First-principles data

With PBE0, we obtain for a Va_Hf-Si_Hf pair in polar orthorhombic HfO₂ (Pca2₁, No. 29) (remark: Si_Hf–v_Hf(-4) may not be converged; v_Hf(-4) may not be converged; v_Hf can rearrange into a lower defect) a binding energy (positive if they attract) (Si_Hf(0) + v_Hf(-4) → Si_Hf–v_Hf(-4)) of 1.41 eV.